{"formula": "the gas-phase ligand exchange Ta(CH3)Cl4 + Al(CH3)3 → Ta(CH3)2Cl3 + Al(CH3)2Cl", "xc": "r²SCAN-D4//ωB97X-D3(BJ)", "remark": "not checked against measurements", "ΔHr(T = 298 K) [kJ mol⁻¹]": -31.6}
{"formula": "the gas-phase silylation VCl4 + Si2H6 → V(SiH3)Cl3 + SiH3Cl", "xc": "CCSD(T)//ωB97X-D3(BJ)", "remark": "not checked against measurements", "ΔHr(T = 298 K) [kJ mol⁻¹]": 13.9}
{"formula": "exchange reaction TaHF4(g) + AlH3(g) → TaH2F3(g) + AlH2F(g)", "xc": "CCSD(T)//ωB97X-D3(BJ)", "remark": "not checked against measurements", "ΔHr(T = 298 K) [kJ mol⁻¹]": -3.3}
{"formula": "gas-phase reaction Ga(CH3)2(OH) + H2O → Ga(CH3)(OH)2 + CH4", "xc": "CCSD(T)//ωB97X-D3(BJ)", "ΔHr(T = 298 K) [kJ mol⁻¹]": -75.2}
{"formula": "gas-phase addition MoO2Cl2 + SiH3N(CH3)2 → MoO(N(CH3)2)(SiH3O)Cl2", "xc": "ωB97M-V//ωB97X-D3(BJ)", "remark": "not checked against measurements", "ΔHr(T = 298 K) [kJ mol⁻¹]": -75.3, "ΔG of reaction at 100 °C and 1 bar [kJ mol⁻¹]": -12.8, "ΔG of reaction at 200 °C and 1 bar [kJ mol⁻¹]": 5.2, "ΔG of reaction at 300 °C and 1 bar [kJ mol⁻¹]": 23.2, "ΔG of reaction at 400 °C and 1 bar [kJ mol⁻¹]": 41.2}
{"formula": "formation of Zr(N(CH3)2)Cl3 and Al(N(CH3)2)2Cl from ZrCl4 and Al(N(CH3)2)3 via gas-phase ligand exchange", "xc": "PW6B95-D3(BJ)//ωB97X-D3(BJ)", "remark": "not checked against measurements", "ΔHr(T = 298 K) [kJ mol⁻¹]": -22.8}
{"formula": "gas-phase ligand exchange via proton transfer Al(CH3)3 + (CH3)2NNH2 → Al(CH3N(CH3)NH)(CH3)2 + CH4", "xc": "CCSD(T)//ωB97X-D3(BJ)", "ΔHr(T = 298 K) [kJ mol⁻¹]": -114.8}
{"formula": "gas-phase ligand exchange Ru(CH3)Cp(CO)2 + GeH4 → RuHCp(CO)2 + GeH3CH3", "xc": "PBE0-D3(BJ)//ωB97X-D3(BJ)", "remark": "not checked against measurements", "ΔHr(T = 298 K) [kJ mol⁻¹]": -56.7}
{"formula": "gas-phase ligand exchange Co(Me-amd)2 + Al(CH3)3 → Co(Me-amd)(CH3) + Al(Me-amd)(CH3)2", "case": "Me-amd: N,N'-dimethylacetamidinate", "xc": "PW6B95-D3(BJ)//ωB97X-D3(BJ)", "remark": "not checked against measurements", "ΔHr(T = 298 K) [kJ mol⁻¹]": -35.2}
{"formula": "gas-phase reaction Al(CH3O)2F + CH3OH → Al(CH3O)3 + HF", "xc": "ωB97M-V//ωB97X-D3(BJ)", "ΔHr(T = 298 K) [kJ mol⁻¹]": 47.2, "ΔG of reaction at 100 °C and 1 bar [kJ mol⁻¹]": 58.0, "ΔG of reaction at 200 °C and 1 bar [kJ mol⁻¹]": 61.5, "ΔG of reaction at 300 °C and 1 bar [kJ mol⁻¹]": 64.9, "ΔG of reaction at 400 °C and 1 bar [kJ mol⁻¹]": 68.3}
{"formula": "the gas-phase protolysis WOF4 + CH3CH2OH → WO(CH3CH2O)F3 + HF", "xc": "CCSD(T)//ωB97X-D3(BJ)", "remark": "the same calculation in ωB97M-V missed its lab check on transition metals' reaction enthalpies", "ΔHr(T = 298 K) [kJ mol⁻¹]": -7.9}
{"formula": "gas-phase reaction NbHCl4 + H2 → NbH2Cl3 + HCl", "xc": "PW6B95-D3(BJ)//ωB97X-D3(BJ)", "remark": "the same calculation in ωB97M-V missed its lab check on transition metals' reaction enthalpies", "ΔHr(T = 298 K) [kJ mol⁻¹]": 124.9}
{"formula": "gas-phase ligand metathesis Pt(acac)2 + SiH2Cl2 → PtH(acac) + SiHCl2OC(CH3)(CHC(CH3)(O))", "case": "acac: acetylacetonate", "xc": "PW6B95-D3(BJ)//ωB97X-D3(BJ)", "remark": "not checked against measurements", "ΔHr(T = 298 K) [kJ mol⁻¹]": 85.4}
{"formula": "the gas-phase ligand exchange Ni(CH2CHCH2)2 + GeH4 → NiH(CH2CHCH2) + GeH3CH2CHCH2", "xc": "r²SCAN-D4//ωB97X-D3(BJ)", "remark": "not checked against measurements", "ΔHr(T = 298 K) [kJ mol⁻¹]": 174.2}
{"formula": "the gas-phase ligand exchange Cu(dmap)2 + SiH(CH3)3 → CuH(dmap) + Si(CH3)3(OCH(CH2N(CH3)2)(CH3))", "case": "dmap: 1-dimethylamino-2-propoxide", "xc": "ωB97M-V//ωB97X-D3(BJ)", "remark": "not checked against measurements", "ΔHr(T = 298 K) [kJ mol⁻¹]": 34.7, "ΔG of reaction at 100 °C and 1 bar [kJ mol⁻¹]": 20.9, "ΔG of reaction at 200 °C and 1 bar [kJ mol⁻¹]": 17.4, "ΔG of reaction at 300 °C and 1 bar [kJ mol⁻¹]": 13.9, "ΔG of reaction at 400 °C and 1 bar [kJ mol⁻¹]": 10.4}
{"formula": "exchange reaction Ga(C2H5)3(g) + SiCl(CH3)3(g) → Ga(C2H5)2Cl(g) + Si(CH2CH3)(CH3)3(g)", "xc": "PBE0-D3(BJ)//ωB97X-D3(BJ)", "remark": "not checked against measurements", "ΔHr(T = 298 K) [kJ mol⁻¹]": -45.0}